DFT-PBEsol gives YSc3AlInN6 (space group Pmm2, no. 25) (uniaxial [100] strain of -1.6%) a volume of 11.5 Å³/atom.